DFT results

- a-InGaZnO4 obtained at a quenching rate of 270 K ps⁻¹, In atom (bonded to 4 O and 1 H; to 5 O without the defect; 2.17 Å from the defect) at an O vacancy holding two H (charge 0; as two H on metals; the missing O was bonded to 2 In, 1 Ga and 1 Zn; nearest metals Ga at 1.8 Å, In at 2.2 Å, In at 2.3 Å, Zn at 2.3 Å and In at 3.6 Å): DFT-r2SCAN (remark: such values missed their lab check, which had only other elements; a learned potential made the glass) QCC C_Q for In-115 -81 MHz, quadrupolar asymmetry parameter η_Q 0.68